Within r²SCAN, hexagonal Bi$_4$V$_3$CsSb (P6/mmm, No. 191) is found to have a total magnetic moment per atom of 0.08 Bohr magnetons per atom.

orthorhombic Bi$_2$CdSr$_2$ (Cmc2$_1$, No. 36) was studied in r2SCAN+rVV10, where its total magnetic moment per atom equals 0.00 Bohr magnetons per atom.